Computed values

| Compound | System | Theory | Remark | Transition-state energy (relative to the separated reactants) [eV] | Activation barrier (from the adsorbed state) [eV] | Reaction energy (from the separated reactants to the adsorbed products) [eV] | Reaction energy (from the separated reactants to the separated products) [eV] |
|---|---|---|---|---|---|---|---|
| a-SiO₂ (4.1 OH/nm²) | reaction O-[C6H12BO2]* + MoCl5 → O-MoCl4* + [C6H12BO2]Cl at a full inhibitor layer of pinacolborane (bound by HBpin + H* → BC6H12O2* + H2; 2.8 per nm²), less one molecule per cell,, surface cell area 1.45 nm² | optB88-vdW//r2SCAN+rVV10 | not checked against measurements; one patch of a glass that a learned potential made; the slab has a lower form | 0.90 | 1.88 | 0.04 | 1.14 |